Simulation summary

tetragonal HfRh3Al2 intermetallic (P4/mmm) was studied in DFT (r2SCAN) (remark: metallic, and in good metals electrons carry most of the heat), where its bulk over shear modulus equals 2.14, its longitudinal sound speed equals 5.69 km/s, its transverse sound speed equals 3.05 km/s, its mean sound speed equals 3.41 km/s, its Debye temperature equals 416 K and its minimum lattice thermal conductivity equals 1.1 W/(m K). monoclinic IrTe3 (iridium telluride) (P21/c) was studied in r2SCAN+rVV10, where its electrons per atom (filled shells, Ir 5d) equals 8.0, its band centre from the valence band top (filled shells, Ir 5d) equals -3.09 eV, its electrons per atom (filled shells, Te 5s) equals 1.9, its band centre from the valence band top (filled shells, Te 5s) equals -11.73 eV, its electrons per atom (filled shells, Te 5p) equals 4.1 and its band centre from the valence band top (filled shells, Te 5p) equals -3.50 eV. Within DFT (r2SCAN), cubic FeCoNiAl intermetallic (F-43m) is found to have a site moments (Fe) of 3.13 μB, a site moments (Co) of 1.72 μB, a site moments (Ni) of 0.71 μB and a site moments (Al) of -0.03 μB. Within DFT (r2SCAN), hexagonal NdRhSn intermetallic (P-62m) is found to have a resistivity times mean free path along worst axis of 23.5 ×10⁻¹⁶ Ω m². monoclinic Pr2Co6Al19 intermetallic (C2/m) was studied in DFT (r2SCAN), where its states at the Fermi level per eV per atom of its element (Pr 5d) equals 0.35, its states at the Fermi level per eV per atom of its element (Co 3d) equals 0.38 and its states at the Fermi level per eV per atom of its element (Al 3p) equals 0.16. rhombohedral Li2CaP2O7 (R32) was studied in DFT (r2SCAN), where its quadrupole coupling size (Ca) equals 2.46 MHz, its highest NQR line (Ca) equals 0.527 MHz, its field gradient Vzz (P) equals 6.52 ×10²¹ V/m² and its field gradient's asymmetry (P) equals 0.00. Within DFT (r2SCAN), triclinic Zn3Ga12Al intermetallic (P-1) is found to have a volume of 17.5 Å³/atom. Within DFT (r2SCAN), hexagonal ScPd5 intermetallic (P-62m) is found to have a states at the Fermi level of 0.39 per eV per atom.